{"compound": "Na₂SiMoN₄", "space_group": "I4̄", "system": "+4.5% biaxial strain in the (001) plane, other dimensions held", "method": "GGA-PBEsol", "remark": "doubtful", "hole mass (harmonic mean over directions) [m_e]": 1.775}
{"compound": "NbSrS₃", "space_group": "Pm3̄m", "method": "PET-MAD-S 1.6 (machine-learned potential)", "energy of formation [eV/atom]": -1.56}